Computed values

Sc5InN6 in Pmmm, neutral nitrogen interstitial, 48 atoms per supercell, pure elements as reference
functional: rev-vdW-DF2
remark: doubtful: it includes the strain energy of another functional's geometry
formation energy: 3.6 eV

WV2O6 in P4_2/mnm, (001) slab, film thickness 8.6 Å
functional: BEEF-vdW
remark: doubtful: it includes the strain energy of another functional's geometry
surface energy: 1.1 J/m2

CaCuAuSiSe4 in C2
functional: DFT-PBEsol
formation energy: -0.6 eV/atom

Sr2Pd4SnSb3 in P-4m2, neutral missing antimony atom (4-fold site), 30 atoms per supercell, pure elements as reference
functional: DFT-PBEsol
formation energy: 1.9 eV

TaWO4 in Pmn21, (100) surface, 8.3 Å film
functional: HSE12s+SOC
remark: doubtful: it includes the strain energy of another functional's geometry
surface energy: 1.3 J/m2

Ag2TeS in Cmc21, (100) surface, 6.7 Å film
functional: HSE12s
computed band gap: 1.3 eV

SrMgPd in Pnma
functional: mBEEF
computed band gap: 0.0 eV

InZrF5 in Cm
functional: DFT-PBEsol
remark: doubtful
hole mass (harmonic mean over directions): 1.372 m_e

dicobalt nitride in Pbcn
functional: DFT-PBEsol
lattice constant a: 4.226 Å
lattice constant b: 5.261 Å
lattice constant c: 4.725 Å

Ta2W9Mo in P-3m1
functional: PET-MAD-S 1.6 (machine-learned potential)
volume: 16 Å³/atom

Mg4ScSe5 in I4/mmm, (100) surface, 7.7 Å film
functional: SOGGA
work function: 3.4 eV

Rh6Al2B in Fm-3m
functional: DFT-PBEsol
remark: without LO-TO splitting
highest zone-center phonon frequency: 697 cm-1

CoV, (110)-oriented film, thickness ~10 Å, Ru replacing the outermost Co atoms
functional: DFT-HSE06
computed band gap: 0.0 eV

CsRbScAgF6 in R3
functional: DFT-PBEsol
volume: 17 Å³/atom

ordered HfSb0.25As0.5P0.25 in P-6m2, tin substitutional on antimony, sublattice concentration 1/4
functional: DFT-HSE06
substitution energy: 0.8 eV

ordered Hg0.5Zn0.5C2N2S2 in P1, neutral missing nitrogen atom, 28 atoms per supercell, pure elements as reference
functional: DFT-r2SCAN
formation energy: 2.7 eV

Mg2TaPd9 in P4/mmm
functional: optB88-vdW
density of states within about 0.4 eV of the Fermi level: 0.692 states/eV per atom

MgCdZnSe3 in P3m1, (11-20) surface, 10.4 Å film
functional: TASK
computed band gap: 3.2 eV

Mn4Pd3Ni in Fmmm
functional: DFT-HSE06
density of states within about 0.4 eV of the Fermi level: 0.235 states/eV per atom
spin polarisation near the Fermi level: -7.90 %
largest spin moment on one atom: 4.252 μB

ZrWMo2S8 in P-6m2
functional: r²SCAN+D3(BJ)
remark: doubtful: the cell's symmetry or starting geometry may have kept it from a lower structure
density of states within about 0.4 eV of the Fermi level: 0.138 states/eV per atom

TaMo4Se10 in P1
functional: rVV10
density of states within about 0.4 eV of the Fermi level: 0.388 states/eV per atom

NbMn4In in F-43m, germanium substitutional on indium, sublattice concentration 1/4
functional: PBEsol+DMFT
largest lasting moment of a d shell in the paramagnet: 0.969 μB
largest instantaneous moment of a d shell: 2.222 μB

ordered GeS0.4Se0.4Te0.2 in R3m, neutral missing sulfur atom (site 1 of 2), 40 atoms per supercell
functional: PBEsol0+SOC
computed gap between filled and empty levels: 0.421 eV

SrMg2Ag2Sn2 in R-3m
functional: MACE-MPA-0 (machine-learned potential)
remark: without LO-TO splitting
highest zone-center phonon frequency: 214 cm-1

Hf4ZrC5 in I4/mmm
functional: DFT-PBEsol
density of states within about 0.2 eV of the Fermi level: 0.137 states/eV per atom
shear modulus (Hill average): 186.4 GPa
Young's modulus (Hill average): 446.6 GPa
elastic constant C11: 487.7 GPa
elastic constant C12: 145.7 GPa
elastic constant C13: 105.1 GPa

Fe8Al7Pt in Fd-3m, distant pair
functional: DFT-HSE06
density of states within about 0.4 eV of the Fermi level: 0.259 states/eV per atom
spin polarisation near the Fermi level: -12.49 %
net spin moment of the cell: 36.03 μB
largest spin moment on one atom: 2.538 μB

Ag2MoBr6 in R-3, two-dimensional structure, 2L
functional: rVV10
density of states within about 0.2 eV of the Fermi level: 0.579 states/eV per atom
spin polarisation near the Fermi level: 97.53 %
largest spin moment on one atom: 1.785 μB

KBaSb in P6_3/mmc
functional: DFT-PBEsol
formation energy: -0.8 eV/atom

ordered LaIn0.5Ga0.5 in P4/mmm
functional: DFT-PBEsol
bulk modulus: 56 GPa

ordered NbSe1.5Te0.5 in P-6m2
functional: r²SCAN+D3(BJ)
density of states within about 0.4 eV of the Fermi level: 0.770 states/eV per atom

ScCr2Ga4 in I4/mmm, (101) surface, 11.8 Å film
functional: SOGGA
remark: doubtful
work function: 4.6 eV

Y6ScAlN8 in P2/m, neutral N vacancy (site 4 of 4), 32-atom cell, from the pure elements
functional: DFT-PBEsol
formation energy: 3.5 eV